Calculations on Cmcm TiSi2(021) on Pnma SrCaGe(100) with r2SCAN+rVV10 (remark: this method failed a lab check: work of separation) yield a work of separation of 1.21 J/m². Calculations on Ia-3 Dy2O3(110) on R-3m RbHoO2(10-14) with r2SCAN+rVV10 yield a work of separation of 1.41 J/m², a shortest distance across of 2.25 Å and an interface dipole of 0.91 eV. With r2SCAN+rVV10, we obtain for fluorite-type NiSi₂(111) deposited on hexagonal Zr(0001) a work of separation of 3.67 J/m², a shortest distance across of 2.57 Å and a contact potential of 0.16 eV. Calculations on rhombohedral MoS₂(0001) deposited on tetragonal CuBSe₂(101) with r2SCAN+rVV10 yield a work of separation of 0.42 J/m², a shortest distance across of 2.25 Å and an interface dipole of -0.05 eV. With r2SCAN+rVV10, we obtain for Pmmn CuTe(001) on Im-3m Fe(110) a work of separation of 1.51 J/m², a shortest distance across of 2.51 Å and a contact potential of -0.42 eV. Calculations on SiO₂(101) (P4₁2₁2) deposited on α-AlAsO₄(0001) with r2SCAN+rVV10 yield a work of separation of 2.53 J/m², a shortest distance across of 1.67 Å and an interface dipole of 2.61 eV. With r2SCAN+rVV10, we obtain for grossite CaAl₄O₇(100) deposited on monoclinic CaGa₄O₇(100) a work of separation of 2.53 J/m², a shortest distance across of 1.76 Å and an interface dipole of -0.10 eV. With r2SCAN+rVV10, we obtain for I4/mmm La2O2Te(101) on Pnma MoO3(100) a work of separation of 0.86 J/m², a shortest distance across of 2.39 Å and an interface dipole of -4.05 eV.